Compound  Space group  Case  Method  Remark  Result  measured
Zr₂SnSe₃S₃  P1, #1  -  HISS  -  calculated band gap 1.06 eV  -
AgYSrSe₃  Cmcm, #63  -  PET-OMAD-S (machine-learned potential)  -  lowest optical phonon frequency at Γ (imaginary shown as negative) 40.39 cm^-1  -
Pb₃SnSTeSe₂  Pmm2, #25  -  PBEsol0  -  calculated band gap 1.30 eV  -
SrSnSO6  P312  -  DFT-PBEsol  -  static dielectric constant κ 11.1  -
SrSeS  Cmcm, #63  -  HSE06+D3  -  volume 27.6 Å³ per atom  -
Sc₂Y₂Se₃S  Pm, #6  -  HISS  -  density of states N(E) averaged over approximately EF ± 0.2 eV 0.104 states/eV per atom  -
AlGaLiSc  Pmmm, #47  -  RPA@r²SCAN  -  formation energy from the elements -0.39 eV atom⁻¹  -
In5Al2Sb7  R3m  -  PET-OMat-S (machine-learned potential)  -  lowest optical phonon frequency at Γ (imaginary shown as negative) 18.71 cm^-1; average lattice thermal conductivity at room temperature 8.093 W/m·K; κph(300 K) perpendicular to the c axis 8.896 W/m·K; c-axis phonon thermal conductivity κph at room temperature 6.486 W/m·K; mean κ_lat of the monoisotopic crystal at room temperature 8.141 W/m·K  -
Ga₂CuBa  R3̄m, #166  -  DFT-PBEsol  -  electron-phonon resistivity at 300 K 34.0 micro-ohm cm  -
CdMgSSe  R3m, #160  -2.25% (0001) biaxial strain, out-of-plane dimension fixed  DD-RSH-CAM  -  calculated band gap 2.86 eV  -
AlAu₃Pd₄  I4/mmm, #139  fixed Pd₄Zn₃Al cell  HISS+SOC  -  density of states N(E) averaged over approximately EF ± 0.2 eV 0.172 states/eV per atom  -
Mg₂PbGeBi₄  I4̄, #82  -  MACE-MPA-0 (machine-learned potential)  -  formation energy from the elements 0.13 eV atom⁻¹  -
Si4Ge3C  P-43m  -  DFT-r2SCAN  -  volume 18.0 Å³ per atom  -
CdPb₆Te₇  I4/mmm, #139  -  DFT-PBEsol  -  volume 32.6 Å³ per atom  -
Au₅Sc  P6̄2m, #189  -  DFT-r2SCAN  -  electron-phonon resistivity at 300 K 22.5 micro-ohm cm  -
Cr₆Ta₃ZrHf₂  Cmmm, #65  -  DFT-r2SCAN  without LO-TO splitting  highest optical phonon frequency at Γ 248 cm^-1  -
Sr₄SbAs  Cmcm, #63  -  OFR2  -  volume 34.3 Å³ per atom  -
AgHTe  P21/m  -  DFT-PBEsol  -  ⟨d⟩ from the Ag site to its 10 NNs 2.953 Å  -
In₃AlP₂AsSb  P1, #1  ε_[010] = +2%, uniaxial  DFT-HSE06  -  maximum first-shell As–neighbour separation r_max 2.683 Å; average Poisson strain -0.661 %  -
Sn₃S₂Se₄  P3m1, #156  ε_[0001] = -1%, uniaxial  SevenNet-l3i5+D3(BJ) (machine-learned potential)  -  lowest optical phonon frequency at Γ (imaginary shown as negative) 20.44 cm^-1  -
Bi₄Au₃CuAg₄  I4̄2m, #121  -  HISS  -  volume 22.0 Å³ per atom  -
NiCo₃Ta₂  R3̄m, #166  -  DFT-HSE06  -  incompressibility 257 GPa  -
SnSb₂O₆  C2/c, #15  -  DFT-HSE06  -  calculated minimum vertical band gap 0.604 eV; harmonic mean of the directional hole effective masses 1.156 mₑ  -
TiVI6  P-31m  -  DFT-r2SCAN  not the ground state  magnetic moment per atom 0.37 μB per atom  -
ZnCoRhV  I4̄m2, #119  pressure: 20 GPa  DFT-r2SCAN  -  a-axis lattice constant 3.786 Å; c-axis lattice parameter 6.415 Å; ρ_calc 10.05 g/cc; avg. NN distance rNN 2.481 Å; ⟨d⟩ from the V site to its 12 NNs 2.546 Å  -
Cd2Zn3S2Te3  R3m  -  r²SCAN+D4  -  volume 26.9 Å³ per atom  -
HfNiCu  I4mm  -  AM05+SOC  -  density of states N(E) averaged over approximately EF ± 0.2 eV 0.403 states/eV per atom  -
Sc₆As₃TeSe₂  C2/m, #12  -  DFT-r2SCAN  -  mean interatomic distance between selenium and its 6 nearest neighbouring atoms 2.828 Å; mean interatomic distance between tellurium and its 6 nearest neighbouring atoms 2.925 Å  -
ZnMgS₂  P3m1, #156  biaxially strained by +1.2% in the (0001) plane  PET-OMat-S+D3(BJ) (machine-learned potential)  -  strain-induced change in total energy 2.099 meV atom⁻¹; ⟨σ∥⟩ (tension positive) 1.297 GPa  -
InSrBa₂C  P4/mmm, #123  -  DFT-r2SCAN  -  ρ_calc 4.672 g/cc; avg. NN distance rNN 3.013 Å; c-axis lattice parameter 5.654 Å; ⟨d⟩ from the C site to its 6 NNs 2.791 Å  -
AlNb₂Sc  P4/mmm, #123  -  DFT-HSE06  -  elastic constant C11 140.0 GPa; elastic constant C12 154.2 GPa; elastic constant C13 86.94 GPa; elastic constant C33 209.4 GPa; elastic constant C44 85.94 GPa  -
marshite (CuI)  -  -  DFT-HSE06  -  calculated minimum vertical band gap 2.737 eV  band gap = 2.95 eV (298 K)